Within r2SCAN with HSE06 band edges, a Ti atom occupying a Nb lattice site (TiNb) in Ca4Nb2O9 [P21/c, monoclinic] (Wyckoff 4e, x = 0.33, y = 0.51, z = 0.16) is found to have a N_unpaired (q = +2) of 1, a N_unpaired (q = +1) of 0.00 and a N_unpaired (q = -1) of 0.00.
Within r2SCAN with HSE06 band edges, a Ni atom occupying a Zn lattice site (NiZn) in ZnAl2GeN4 [I-42m, tetragonal] (remark: further charges may be stable) is found to have a N_unpaired (q = +1) of 3, a N_unpaired (q = 0) of 2 and a N_unpaired (q = -1) of 1.
Within r2SCAN with HSE06 band edges, a Cl atom occupying an O lattice site (Cl_O) in TlVO(SO4)2 [P212121, orthorhombic] (4a position with (x, y, z) = (0.21, 0.23, 0.62)) (remark: further charges may be stable) is found to have a N_unpaired (q = +1) of 0.00 and a N_unpaired (q = 0) of 1.
Within r2SCAN with HSE06 band edges, a Ni atom occupying an Ag lattice site (NiAg) in BaSrAg2Te2F2 [P4mm, tetragonal] is found to have a N_unpaired (q = +1) of 2, a N_unpaired (q = 0) of 1 and a N_unpaired (q = -1) of 0.00.
Interstitial Zr in SrZr4(PO4)6 [R-3] was studied in r2SCAN with HSE06 band edges (remark: further charges may be stable), where its N_unpaired (q = +4) equals 0.00, its N_unpaired (q = +3) equals 1, its N_unpaired (q = +2) equals 2 and its N_unpaired (q = 0) equals 2.
Interstitial In (In_i) in brownmillerite Sr2In2O5 [Ima2, orthorhombic] was studied in r2SCAN with HSE06 band edges, where its N_unpaired (q = +3) equals 0.00, its N_unpaired (q = +2) equals 1 and its N_unpaired (q = +1) equals 0.00.
Within r2SCAN with HSE06 band edges, a Nb atom occupying a W lattice site (NbW) in wolframite-type MgWO4 [P2/c, monoclinic] is found to have a N_unpaired (q = +3) of 0.00, a N_unpaired (q = +1) of 0.00, a N_unpaired (q = 0) of 1 and a N_unpaired (q = -1) of 0.00.
Within r2SCAN with HSE06 band edges, Sr on the Zr site (SrZr) in SrZrO3 [Pnma, orthorhombic] (remark: further charges may be stable) is found to have a N_unpaired (q = 0) of 0.00, a N_unpaired (q = -1) of 1 and a N_unpaired (q = -2) of 0.00.
A W atom occupying a Ta lattice site (WTa) in SrLaMgTaO6 [Pc, monoclinic] was studied in r2SCAN with HSE06 band edges, where its N_unpaired (q = +1) equals 0.00, its N_unpaired (q = 0) equals 1, its N_unpaired (q = -1) equals 2 and its N_unpaired (q = -2) equals 3.
A Cl atom occupying an O lattice site (ClO) in CaSnO3 [R-3, rhombohedral] was studied in r2SCAN with HSE06 band edges (remark: further charges may be stable), where its N_unpaired (q = +1) equals 0.00 and its N_unpaired (q = 0) equals 1.
Interstitial O (O_i) in Sr2ZrO4 [Pbam, orthorhombic] was studied in r2SCAN with HSE06 band edges (remark: further charges may be stable), where its N_unpaired (q = +1) equals 1, its N_unpaired (q = 0) equals 0.00 and its N_unpaired (q = -2) equals 0.00.
Ga on the Zn site (GaZn) in stannite CuZn2GaS4 was studied in r2SCAN with HSE06 band edges (remark: further charges may be stable), where its N_unpaired (q = +1) equals 0.00 and its N_unpaired (q = 0) equals 1.
Within r2SCAN with HSE06 band edges, Si on the Zr site (SiZr) in zircon (ZrSiO4) is found to have a N_unpaired (q = +3) of 1, a N_unpaired (q = +2) of 0.00, a N_unpaired (q = +1) of 1, a N_unpaired (q = 0) of 0.00, a N_unpaired (q = -1) of 1 and a N_unpaired (q = -2) of 0.00.
Within r2SCAN with HSE06 band edges, Pt on the Na site (PtNa) in Na2PtH6 [Fm-3m, cubic] is found to have a N_unpaired (q = -2) of 1.
Within r2SCAN+rVV10 with HSE06 band edges, interstitial W in ZnTe [F-43m] is found to have a N_unpaired (q = +3) of 3, a N_unpaired (q = +2) of 2, a N_unpaired (q = +1) of 1 and a N_unpaired (q = 0) of 0.00.
Within r2SCAN+rVV10 with HSE06 band edges, a F atom occupying a S lattice site (FS) in K2ThSeS2 [C2/m, monoclinic] (remark: further charges may be stable) is found to have a N_unpaired (q = +1) of 0.00 and a N_unpaired (q = 0) of 1.
Within r2SCAN with HSE06 band edges, a Nb atom occupying a Zr lattice site (NbZr) in Ruddlesden-Popper Ba2ZrO4 (remark: further charges may be stable) is found to have a N_unpaired (q = +1) of 0.00 and a N_unpaired (q = 0) of 1.
Within r2SCAN+rVV10 with HSE06 band edges, a vacant Bi site (VBi) in BiSiTe3 [R-3, rhombohedral] (remark: further charges may be stable; From another starting structure this defect rearranged the whole cell, so a lower form exists, its energies are upper limits, and its levels may be wrong) is found to have a N_unpaired (q = -2) of 1 and a N_unpaired (q = -3) of 0.00.
Within r2SCAN+rVV10 with HSE06 band edges, interstitial Te in BaCa5Te6 [C2/m] is found to have a N_unpaired (q = +1) of 1 and a N_unpaired (q = 0) of 0.00.
Within r2SCAN with HSE06 band edges, interstitial Ba (Ba_i) in Ba2Nb2O7 [Cmc21, orthorhombic] is found to have a N_unpaired (q = +2) of 0.00, a N_unpaired (q = +1) of 1 and a N_unpaired (q = 0) of 0.00.
Within r2SCAN with HSE06 band edges, Ru vacancy in pyrite-type RuS2 [Pa-3] is found to have a N_unpaired (q = 0) of 0.00, a N_unpaired (q = -1) of 1 and a N_unpaired (q = -2) of 0.00.
Within r2SCAN with HSE06 band edges, Si on Ga's site in AuGaS2 [Cc] is found to have a N_unpaired (q = +1) of 0.00, a N_unpaired (q = 0) of 1, a N_unpaired (q = -1) of 0.00 and a N_unpaired (q = -2) of 1.
Within r2SCAN with HSE06 band edges, a Cr atom occupying a Ni lattice site (CrNi) in La2MgNiO6 [R-3, rhombohedral] (remark: Its formation energy is below zero at every Fermi level, so either the crystal takes up this defect in bulk, or a competing phase that would limit it isn't listed) is found to have a N_unpaired (q = +2) of 0.00, a N_unpaired (q = +1) of 1, a N_unpaired (q = 0) of 2 and a N_unpaired (q = -1) of 3.
Within r2SCAN with HSE06 band edges, a H interstitial defect (H_i) in MoO3 [P63/m, hexagonal] is found to have a N_unpaired (q = +1) of 0.00 and a N_unpaired (q = 0) of 1.